First-principles data

Within DFT (PBEsol), MgZn$_2$SeTe$_2$ [Imm2, No. 44] ((001) plane strained biaxially by -2.4%) is found to have a lattice parameter a of 4.151 Å, a unit cell dimension b of 4.184 Å, a lattice parameter c of 18.64 Å, a density of 5.019 g/cm³, a mean nearest-neighbor separation of 2.557 Å and a shortest center-to-vertex distance in the Te coordination polyhedron of 2.601 Å.
L11 NiCu was studied in DFT (PBE) (remark: doubtful: it includes the strain energy of another functional's geometry), where its formation energy per atom equals 0.04 eV/atom.
Rb2SnF6 [P-3m1] was studied in DFT (PBE), where its volume equals 18.4 Å3/atom.
ordered CdSe$_{0.4}$Te$_{0.6}$ [R3m, No. 160] ([1-100]–[11-20] shear strain: +2.25%) was studied in PET-OMAD-S (machine-learned potential), where its E$_{strained}$ − E$_{unstrained}$ equals 0.752 meV per atom and its stress in shear equals 0.351 GPa.
PbCdO$_2$ [P4/mmm, No. 123] was studied in PET-OMat-S (machine-learned potential), where its volume equals 16.0 Å3/atom.
A 2D form of SnSiCS was studied in DFT (PBEsol) (remark: doubtful), where its IP equals 4.35 eV.
Within PBE+D3(BJ), AlB3N4 [Imm2] (at 0.5 GPa) is found to have a longest Al bond length in the first coordination shell of 1.695 Å and a ΔV/V of -1.692 %.
Hf2Zr2C3N [R3m] (+0.75% uniaxial strain along [0001]) was studied in DFT (PBE), where its volume equals 12.7 Å3/atom.
Within RPBE, Bi$_2$RuFeO$_6$ [Cm, No. 8] (remark: doubtful: it includes the strain energy of another functional's geometry) is found to have a formation energy per atom of -0.86 eV/atom.
Within DFT (PBEsol), Cd$_4$HgSSe$_4$ [R3m, No. 160] is found to have a volume of 27.7 Å3/atom.
Within DFT-LDA, diamond-cubic germanium (at 1.5 GPa) is found to have a theoretical minimum direct energy gap of 0.184 eV.
Within r2SCAN meta-GGA, SnGe$_4$SeTe$_4$ [Cm, No. 8] ((010) plane strained biaxially by -1%) is found to have a lattice parameter a of 7.715 Å, a unit cell dimension b of 4.219 Å, a lattice parameter c of 17.11 Å, a density of 5.988 g/cm³, a mean nearest-neighbor separation of 2.762 Å and a shortest center-to-vertex distance in the Te coordination polyhedron of 2.784 Å.
In$_3$AlB$_2$N$_6$ [Cm, No. 8] (at 10 GPa) was studied in r2SCAN meta-GGA, where its longest N bond length in the first coordination shell equals 1.822 Å and its ΔV/V equals -5.236 %.
MgTi2O4 [Fd-3m] was studied in PBE+D2, where its DOS within ~0.4 eV of E$_F$ equals 0.584 states/eV per atom.
ScIn$_2$AlO$_6$ [R3, No. 146] ([1-100] axis strained uniaxially by +2%) was studied in DFT (PBEsol), where its lattice parameter a equals 5.344 Å, its lattice parameter c equals 13.91 Å, its density equals 5.836 g/cm³, its mean nearest-neighbor separation equals 1.987 Å, its shortest center-to-vertex distance in the In coordination polyhedron equals 2.109 Å and its longest In bond length in the first coordination shell equals 2.314 Å.
Within DFT (PBEsol), TiIrO$_4$ [Cmmm, No. 65] ([001] axis strained uniaxially by +1.5%) is found to have a lattice parameter a of 6.385 Å, a unit cell dimension b of 6.409 Å, a lattice parameter c of 3.106 Å, a density of 7.946 g/cm³, a mean nearest-neighbor separation of 1.969 Å and a shortest center-to-vertex distance in the Ir coordination polyhedron of 1.968 Å.